{"compound": "WAg₂Te₄", "space_group": "I-42m", "method": "DD-r2SCANH", "theoretical VBM–CBM gap [eV]": 1.06}
{"compound": "ZrInGa2", "space_group": "I-4m2", "method": "WC", "theoretical VBM–CBM gap [eV]": 0.00}